First-principles data

formula & symmetry & theory & result \\
\hline
Cs₆PbSe₄ & P6₃mc & r2SCAN+rVV10 & E_hull 0.0 meV atom⁻¹; E_coh per atom 2.94 eV/atom; theoretical density 4.66 g/cm3; formation energy with SOC -1.233 eV/atom \\
La2PdSe3 & Pnma & r2SCAN+rVV10 shifted to the HSE06 gap & n(0) 3.28; optical dielectric constant 10.8; real part of the complex refractive index at 589 nm 3.86; long-wavelength refractive-index anisotropy 0.057; birefringence Δn at 589 nm 0.173; lowest photon energy with direct absorption coefficient α_dir ≥ 1 μm⁻¹ 1.03 eV \\